{"compound": "2H-YCuO2", "space_group": "P63/mmc", "system": "W substituting for Cu, 1 in 8", "method": "r2SCAN+rVV10", "total magnetization of the cell [μ_B]": 1, "maximum local spin moment [μ_B]": 0.441}
{"compound": "SrGa4O7", "space_group": "C2/c", "system": "As_O (site 4 of 4), 1/14 substitution", "method": "DFT-r2SCAN", "total magnetization of the cell [μ_B]": 1, "maximum local spin moment [μ_B]": 0.357}
{"compound": "InGa3PAs3", "space_group": "Pmm2", "system": "Va_P⁰, 32-atom host supercell", "method": "r2SCAN+D4", "total magnetization of the cell [μ_B]": 0.944, "maximum local spin moment [μ_B]": 0.110}
{"compound": "Ba4Ta2O9", "space_group": "P63/m", "system": "Sr_Ta, 1/4 substitution", "method": "DFT-PBEsol", "total magnetization of the cell [μ_B]": 3, "maximum local spin moment [μ_B]": 0.877}
{"compound": "rhombohedral Ba2BiTaO6", "system": "Re_Ta, 1/4 substitution", "method": "DFT-PBEsol", "total magnetization of the cell [μ_B]": 2, "maximum local spin moment [μ_B]": 0.990}
{"compound": "PbTiO3", "space_group": "P21/m", "system": "Bi substituting for Pb, 1 in 6", "method": "DFT-r2SCAN", "total magnetization of the cell [μ_B]": 1, "maximum local spin moment [μ_B]": 0.159}
{"compound": "Si2CN4", "space_group": "Pc", "system": "Ni_Si, 1/8 substitution", "method": "TASK", "total magnetization of the cell [μ_B]": 3.996, "maximum local spin moment [μ_B]": 1.931}
{"compound": "Rb5H3Cl2", "space_group": "C2/m", "system": "Va_Cl⁰, 30-atom host supercell", "method": "SCAN+rVV10", "total magnetization of the cell [μ_B]": 1, "maximum local spin moment [μ_B]": 0.014}
{"compound": "V2Ni9Ga", "space_group": "P4/mmm", "system": "Si_Ga, 1/4 substitution", "method": "DFT-PBEsol", "remark": "doubtful", "total magnetization of the cell [μ_B]": 2.155}
{"compound": "hafnium germanate", "space_group": "P4/nbm", "system": "Sc_Hf, 1/8 substitution", "method": "DFT (LDA)", "total magnetization of the cell [μ_B]": 0.953, "maximum local spin moment [μ_B]": 0.041}
{"compound": "HfSeH2", "space_group": "R3m", "system": "neutral H vacancy (site 2 of 2), 32-atom cell", "method": "N12", "remark": "doubtful", "total magnetization of the cell [μ_B]": 0.244, "maximum local spin moment [μ_B]": 0.033}
{"compound": "MgZnCo4S8", "space_group": "F-43m", "system": "Cu_i⁰, 28-atom host supercell", "method": "r2SCAN+rVV10", "remark": "doubtful", "total magnetization of the cell [μ_B]": 0.445, "maximum local spin moment [μ_B]": 0.257}
{"compound": "Al2Si2O7", "space_group": "P21/c", "system": "Si_Al⁰, 44-atom host supercell", "method": "DFT-r2SCAN", "total magnetization of the cell [μ_B]": 1, "maximum local spin moment [μ_B]": 0.188}
{"compound": "Sr2AuBiO6", "space_group": "C2/m", "system": "Va_Au⁰, 50-atom host supercell", "method": "DFT-PBEsol", "total magnetization of the cell [μ_B]": 2.991, "maximum local spin moment [μ_B]": 0.478}
{"compound": "ordered InP0.4Sb0.6", "space_group": "Cm", "system": "Va_P⁰ (site 1 of 2), 40-atom host supercell", "method": "DFT (LDA)", "remark": "doubtful", "total magnetization of the cell [μ_B]": 0.011, "maximum local spin moment [μ_B]": 0.001}
{"compound": "clinopyroxene MgGeO3", "space_group": "C2/c", "system": "Mo substituting for Ge, 1 in 8", "method": "SOGGA11", "total magnetization of the cell [μ_B]": 2, "maximum local spin moment [μ_B]": 1.521}